DFT results

Mo3Cr3Ge2 (space group #155) | PET-OMat-S (machine-learned potential) | atomic volume: 13.7 Å³/atom
AsP, sheet, +1.5% biaxial strain in its plane | PBE+D3 | conduction band minimum below the vacuum level: 3.82 eV
MoReTe4 (space group #187) | r2SCAN (remark: doubtful: it includes the strain energy of another functional's geometry) | enthalpy of formation: -0.09 eV atom⁻¹
MnFePtNi (space group #156) | r2SCAN (remark: doubtful: it includes the strain energy of another functional's geometry) | enthalpy of formation: 0.10 eV atom⁻¹
Ni4Al3In (space group Im-3m) | PBEsol | Poisson's ratio ν_H in the Hill approximation: 0.321 | longitudinal sound velocity v_l (polycrystalline): 5.971 km/s | transverse sound velocity v_t of the polycrystalline aggregate: 3.063 km/s | Debye characteristic temperature from elastic data: 438.8 K
SbNiO3 (space group R3) | PBE (remark: doubtful) | c: 14.59 angstrom
NaBiO2 (space group #166) | PBE | directional harmonic mean hole mass ⟨1/m_h*⟩⁻¹: 2.574 m_e
NiAgCu4Al2 (space group #160) | PBEsol | lattice parameter along the a axis: 4.133 angstrom | c: 20.34 angstrom | ρ: 7.862 g/cm3 | average nearest-neighbor distance ⟨d_NN⟩: 2.479 angstrom | shortest center-to-vertex distance in the Ni coordination polyhedron: 2.461 angstrom | distance from Ni to its farthest first-shell neighbor: 2.930 angstrom
PbSnO2, nanosheet, isotropic in-plane strain of +1.6% | GLLB-SC | calculated E_g (direct): 4.646 eV
RuIrO4 (space group P21/c), -4.5% biaxial strain in the (001) plane | SCAN | calculated bandgap: 0.00 eV
paraelectric CDP | PBE | calculated bandgap: 5.11 eV
Ba4Ti3O10 (space group #64), uniaxial strain ε = -1.2% along [010] | PBEsol | directional harmonic mean hole mass ⟨1/m_h*⟩⁻¹: 1.611 m_e | ΔE vs. the undeformed cell: 1.482 meV per atom | uniaxial stress (tension positive): -2.746 GPa
tricopper germanide (space group #187), +0.75% equibiaxial strain in (0001) | PBEsol | out-of-plane strain normal to (0001): -0.650 %
MoRe (space group Cmm2) | PBE | density of states N(E) averaged over approximately E_F ± 0.2 eV: 0.926 states/eV per atom
GeSc2Se2Te2 (space group I-4m2), -1.6% biaxial strain in the (001) plane | PBE | calculated bandgap: 0.00 eV
SnCdSSe (space group #160) | PBEsol | lowest zone-center optical phonon frequency (negative if imaginary): 70.28 1/cm